Calculated properties

a-InGaZnO$_4$ (cooling rate 3 K/ps), In atom (bonded to 6 O; 2.77 Å from the defect) at interstitial H (charge +1; as a hydroxyl; nearest metals Zn at 2.4 Å, In at 2.6 Å, In at 2.7 Å, In at 2.8 Å and In at 2.8 Å) / LAK on r2SCAN geometries (remark: such values missed their lab check, which had only other elements; a learned potential made the glass) / C_Q (e²qQ/h) of ¹¹⁵In: -203 MHz